Computed values

the B2 NiGa (110) surface (sites: 2) was studied in the study of adsorption in the RPA (on RPBE's orbitals and structures), where its energy of CO on one atom less that at its best other site, in the RPA equals -0.27 eV.